Calculated properties

Within r2SCAN meta-GGA, Sr2IrCuIn4 [Amm2] is found to have a states at Fermi level with spin-orbit coupling of 0.47 per eV per atom. orthorhombic WNbB2 [#26] was studied in r2SCAN meta-GGA, where its states at Fermi level with spin-orbit coupling equals 0.37 per eV per atom and its cohesive energy with spin-orbit coupling equals 7.20 eV/atom. Within r2SCAN meta-GGA, tetragonal SnNi15Sb4 [#123] is found to have a states at Fermi level with spin-orbit coupling of 0.82 per eV per atom. Within r2SCAN meta-GGA, tetragonal AuRh5Sc2B2 [#127] is found to have a states at Fermi level with spin-orbit coupling of 0.47 per eV per atom.